Calculated properties

We ran r2SCAN+D3(BJ) on the (100) surface of ordered Ga0.5Al0.5 (Aem2) (18.3 Å film) (remark: doubtful) and found that its D(E) averaged from about 0.2 eV below to about 0.2 eV above EF is 0.166 states/eV per atom.
We ran PET-MAD-S 1.6 (machine-learned potential) on D019 Mg3Al and found that its E_f is 0.0 eV/atom.
When the (10-10) surface of Pt2B (P6_3/mmc) (5.1 Å film) is calculated with PBE, the surface energy σ is 1.1 J/m².
We ran LDA on BiVC2 (P3m1) and found that its D(E) averaged from about 0.4 eV below to about 0.4 eV above EF is 0.473 states/eV per atom.